HISS gives a neutral Sr antisite on the Al site (site 1 of 3) in Al₄InZn₃Sr₂ (P4̄m2, tetragonal) (30-site supercell) a DOS near E_F (about ±0.4 eV) of 0.291 states/eV per atom.
DFT-PBEsol predicts that the (100) facet of InYSe₃ (P2₁/m, monoclinic) (film thickness 7.0 Å) has a calculated E_g^dir of 1.932 eV.
DFT (r2SCAN) predicts that an Au substitutional on Rh (5-fold site) in ZnRh₃La₂Si₄ (P4̄m2, tetragonal) (on 1 of 12 sublattice sites) has a cell parameter a of 4.243 Å, a cell parameter along the c axis of 9.986 Å, an average distance from the dopant site to its 5 nearest neighbors of 2.583 Å and a relative change in volume per atom of 0.774 %.
MACE-MPA-0 (machine-learned potential) predicts that Na substituting for W in W (Im-3m) (1 in 32) has an energy of substitution of 4.01 eV.
PBEsol+DMFT predicts that PtRu3Al4 (P4/mmm) has a long-time d-shell moment in the paramagnet (maximum over sites) of 0.135 Bohr magnetons, a largest instantaneous d-electron local moment of 1.383 Bohr magnetons and a quasiparticle mass enhancement 1/Z of 1.149.
DFT (r2SCAN) gives a neutral missing Pd atom in PdRhYCa (F4̄3m, cubic) (32-site supercell) an average nearest-neighbor outward relaxation at the defect site of -0.019 Å and a largest host-atom relaxation distance of 0.062 Å.
rVV10 predicts that a freestanding sheet of GaYI₄ (C2/m, monoclinic) (3 monolayers) has a CBM depth below vacuum of 4.18 eV.
mBEEF predicts that the (0001) facet of Mo₄V (R3̄m, rhombohedral) (film thickness 17.9 Å) (remark: doubtful: it includes the strain energy of another functional's geometry) has a surface energy σ of 3.19 J m-2.
hybrid DFT (HSE06) gives the (010) facet of Hf₃Co₂Ge₄ (C2/m, monoclinic) (film thickness 6.0 Å) a calculated E_g of 0.00 eV.
PET-OMAD-S (machine-learned potential) gives Hg₂GeTe₄ (C2, monoclinic) a volume of 31.6 Å³/atom.
DFT (LDA) gives a freestanding sheet of 1T-CrTe₂ (1-layer) a calculated E_g of 0.00 eV.
DFT (r2SCAN) predicts that PbSn4S5 (I4) has a CBM effective mass of 0.21 m_e.
DFT (r2SCAN) gives a neutral missing Ga atom (next to 4 Ga, 6 Ti and 2 V) in Ga₆VTi₅ (Immm, orthorhombic) (36-site supercell) a DOS near E_F (about ±0.4 eV) of 0.661 states/eV per atom.
HISS predicts that the (100) facet of SnHfSc (P4/nmm, tetragonal) (film thickness 10.5 Å) has a work function Φ of 3.87 eV.
DFT-PBEsol gives the (110) surface of Rh4PdAl5 (P4/mmm) (4.2 Å film) a DOS near E_F (about ±0.2 eV) of 0.613 states/eV per atom.
DFT (r2SCAN) predicts that the (010) facet of HgCd₂SSe₂ (Cmc2₁, orthorhombic) (film thickness 11.0 Å) has an ionisation energy of 5.90 eV.
DFT (LDA) gives a neutral H interstitial in Ba2Pd6BAs (C2/m) (30-atom cell) a DOS near E_F (about ±0.4 eV) of 0.490 states/eV per atom.
DFT-PBEsol gives a neutral missing Al atom (next to 10 Al and 2 Cu) in Al₇Cu (Fm3̄m, cubic) (Al-rich case, periodic cell with 64 atoms) an energy of formation of 0.89 eV.
r2SCAN+D3(BJ)-ATM predicts that Nb₂Te (P4/nmm, tetragonal) has a DOS near E_F (about ±0.2 eV) of 0.699 states/eV per atom.
DFT-PBEsol gives a (100) film of WCo3 (about 8 Å thick ({0001} on the underlying hexagonal axes), with Cu for the outermost Co) an average nearest-neighbour interatomic distance of 2.425 Å, a separation of the outermost nuclei along the surface normal of 6.390 Å and a separation between a replacement atom and the closest atom in the rest of the thin film of 2.545 Å.
DFT-PBEsol predicts that PtIrRaO₆ (P312, trigonal) has a DOS near E_F (about ±0.4 eV) of 0.634 states/eV per atom, a spin polarization P close to the Fermi level of 7.20 % and a maximum local spin moment of 0.486 Bohr magnetons.
MACE-MPA-0 (machine-learned potential) gives InAuNi₂ (I4̄m2, tetragonal) a lowest Γ-point phonon frequency excluding acoustic modes (imaginary reported as negative) of 90.36 1/cm.
DFT-PBEsol gives a vanadium substitutional on Si (site 2 of 2) in SiO₂ (Ibam, orthorhombic) (on 1 of 12 sublattice sites) a total magnetic moment per cell of 1 Bohr magnetons and a maximum local spin moment of 0.750 Bohr magnetons.
HISS gives a (110) film of Au8Sb (about 13 Å thick, with Cu for the outermost Au) a DOS near E_F (about ±0.2 eV) of 0.264 states/eV per atom.
DFT (r2SCAN) predicts that the (110) facet of ZnIr₂V (P4/mmm, tetragonal) (film thickness 3.9 Å) has a DOS near E_F (about ±0.2 eV) of 0.703 states/eV per atom.
DFT (r2SCAN) predicts that a Cs substitutional on Na in VNa₂KO₄ (I4̄2m, tetragonal) (on 1 of 8 sublattice sites) has an energy of substitution of 0.82 eV.
DFT-PBEsol gives Al₅Ni₂Co₂Ru (Cm, monoclinic) (remark: doubtful: it relaxed to a cell whose proportions differ from the given one's by over 8%) a volume of 11.9 Å³/atom.
hybrid DFT (HSE06) predicts that HfTi3Ir2Al16 (I4mm) has a DOS near E_F (about ±0.4 eV) of 0.338 states/eV per atom and a formation energy referenced to the P4/mmm phases of Hf₂IrAl₈ and Ti₂IrAl₈ of 2.543 meV atom⁻¹.
r2SCAN+SOC gives the (110) facet of Ir₅VNb₄ (P4/mmm, tetragonal) (film thickness 6.0 Å) a work function Φ of 4.52 eV.
DFT-PBEsol predicts that GaCo₃Ge₂ (P6/mmm, hexagonal) has a DOS near E_F (about ±0.4 eV) of 0.890 states/eV per atom, a spin polarization P close to the Fermi level of -26.18 % and a maximum local spin moment of 0.206 Bohr magnetons.
PET-OMat-S (machine-learned potential) gives the (110) facet of CuAg₅ (P4/mmm, tetragonal) (film thickness 6.0 Å) a surface energy σ of 0.86 J m-2.
MS-PBEl predicts that SnV₃Ta₂ (P6₃/mmc, hexagonal) has a DOS near E_F (about ±0.4 eV) of 1.112 states/eV per atom.